First-principles data

zinc-blende beryllium selenide, +2.4% axial strain along [110] at fixed cross-section by WC → computed bandgap 3.7 eV; vs measured: unstrained BeSe (F-43m): band gap = 4.2 eV
rock-salt potassium fluoride by LDA → computed bandgap 5.9 eV; vs measured: band gap = 10.9 eV
zinc-blende magnesium selenide by GW (G₀W₀@PBEsol) → computed bandgap 4.1 eV; vs measured: band gap = 4.05 eV (zinc blende, 300 K)
cesium silver antimony chloride double perovskite [Fm-3m, no. 225] by HSE06@PBE → computed bandgap 2.3 eV
layered RhLiO2, +1.6% axial strain along [11-20] at fixed cross-section by GGA-PBEsol → computed bandgap 1.3 eV
potassium phosphide (K3P) [Fm-3m, no. 225] by WC → computed bandgap 1.0 eV
indium phosphide (InP), -0.75% isotropic strain within the (001) plane by GGA-PBE → computed bandgap 0.7 eV; vs measured: unstrained InP (sphalerite, F-43m): band gap = 1.35 eV (at Γ)
ordered In0.5Al0.5N [P3m1, no. 156], +0.8% isotropic strain within the (0001) plane by GGA-PBE → computed bandgap 0.9 eV; vs measured: In0.5Al0.5N (alloy, wurtzite, P63mc): optical gap = 2.56 eV (film, sputtered on sapphire, degenerate n-type 10^20-10^21 cm-3, Burstein-Moss shifted)